* IGZO (InGaZnO4) (P2/m, monoclinic), platinum at the gallium position (PtGa), Ga and Zn ordered in rows, charge -1, atom: O with 1 Ga at 1.81 Å, 2 Zn at 1.98 to 2.23 Å and 1 Pt at 2.03 Å, 2.0 Å from the defect: r2SCAN Bader charge of O (ground state) -1.18 e, change in the Bader charge of O (from the perfect crystal) 0.12 e